Simulation summary

ZrMo2Se4Te2, 2D sheet
functional: LDA
remark: doubtful
work function: 5.02 eV

CaRuO4 [I4_1/amd], Ru-site Ir (Ir_Ru), 1 in 8
functional: r2SCAN+rVV10
energy of substitution: 2.07 eV

Ti6VRh5 [C2/m], Rh-site Ni (Ni_Rh) (next to 4 Rh, 8 Ti and 2 V), 1 in 15
functional: PBEsol
density of states N(E) averaged over approximately E_F ± 0.4 eV: 0.908 states/eV per atom

CrAl2, (001)-oriented film, about 12 Å thick, with Ga for the outermost Al
functional: PBEsol+DMFT
largest screened d-shell local moment in the paramagnetic phase: 3.575 μB
largest instantaneous d-electron local moment: 3.787 μB

Y3NiZn2 [P2/m]
functional: PBEsol
density of states N(E) averaged over approximately E_F ± 0.4 eV: 0.683 states/eV per atom
arithmetic mean of the Voigt and Reuss shear moduli: 35.57 GPa
modulus of elasticity (Hill average): 92.09 GPa
VRH Poisson's ratio: 0.294
polycrystalline P-wave velocity: 4.462 km/s
isotropic aggregate V_S: 2.408 km/s

Co2Cu5(100) slab [C2/m], 12.3 Å film
functional: optPBE-vdW
work function: 4.84 eV

orthorhombic SrCuO2, Sr-site Ca (Ca_Sr), 1 in 8
functional: r²SCAN
cell parameter a: 3.563 angstrom
b-axis lattice constant: 16.07 angstrom
lattice parameter c: 3.920 angstrom
⟨d⟩ from the doped site to its 7 NNs: 2.522 angstrom
ΔV/V (per-atom volumes): -1.568 %

Rb2MgFeH6(11-20) slab [P-3m1], 6.0 Å film
functional: PBEsol
specific surface energy: 0.29 J/m2

Ca2Ag(100) slab [I4/mmm], 3.7 Å film
functional: HSE06
remark: doubtful: it includes the strain energy of another functional's geometry
specific surface energy: 0.68 J/m2

ordered Zr0.5Hf0.5Pd [Cmmm]
functional: r²SCAN
θ_D from elastic constants: 200.3 K

CrAl4, (101)-oriented film, about 12 Å thick ({215} on the underlying tetragonal axes), with In for the outermost Al
functional: r²SCAN
density of states N(E) averaged over approximately E_F ± 0.2 eV: 0.473 states/eV per atom
spin polarization near E_F: -21.74 %
maximum local spin moment: 3.489 μB

TiTaO4 [P21/c], (001) surface, 10.1 Å film
functional: HSE12s
maximum local spin moment: 0.746 μB

VMnCoSi [F-43m]
functional: PBEsol
magnetization M: 0.23 Bohr magnetons per atom

Sr4IrO6 [R-3c], Ir-site Ag (Ag_Ir), 1 in 4
functional: r²SCAN
remark: doubtful
net magnetic moment of the simulation cell (spin only): 6 μB

HfZr2(10-10) slab [P6/mmm], 17.1 Å film
functional: HSE06
work function: 3.18 eV

Cd3ZnSe2Te2 [Pmm2], neutral Cd-on-Te antisite defect (Cd_Te) (next to 4 Cd), 32-atom cell, from the pure elements
functional: HSE06
defect formation enthalpy ΔH_f: 2.90 eV